| crystal | symmetry | method | unscreened plasma energy of free electrons [eV] | least unscreened plasma energy over polarisations [eV] | lowest plasmon [eV] | plasmonic quality −ε1/ε2 at 633 nm | sunlight absorbed by an opaque piece [%] | daylight through a 10 nm film [%] |
|---|---|---|---|---|---|---|---|---|
| Mg2RhIn3 | P6_3/mmc | r2SCAN | 5.34 | 5.21 | 12.48 | 0.15 | 34 | 17 |